Compound, System, Theory, Remark, ¹⁷O C_Q [MHz]
amorphous InGaZnO4 of low density (5.53 g/cm³), "O atom (bonded to 1 In and 2 Zn; 3.50 Å from the defect) at interstitial H (charge -1; as H on metal; nearest metals Zn at 1.6 Å, Zn at 1.7 Å, Zn at 2.5 Å, Zn at 2.9 Å and Zn at 3.1 Å)", HSE06 on r2SCAN geometries, such values missed their lab check; a learned potential made the glass; usually not the lowest form at this charge; includes a lasting rearrangement of the glass, 5.26